DFT results

In4AlP2As3 (space group I-4m2), (100) surface, 6.3 Å film
functional: r2SCAN+D3(BJ)
electron affinity χ: 4.64 eV

ordered AlP0.75As0.25 (space group Pm), neutral aluminum on the phosphorus site (site 1 of 3), 32 atoms per supercell, pure elements as reference
functional: WC
remark: doubtful: it includes the strain energy of another functional's geometry
defect formation enthalpy ΔHf: 4.41 eV

wurtzite CdTe (space group P6_3mc), (10-10)-oriented surface, film thickness 15.7 Å
functional: PET-OMat-S (machine-learned potential)
E_surf: 0.17 J m-2

ZnSc2O4 (space group Fd-3m)
functional: PBE
density: 4.273 g/cm^3
avg. NN distance rNN: 2.068 Å
unit cell dimension a: 8.801 Å
mean bond length at the Sc site for 6-fold coordination: 2.122 Å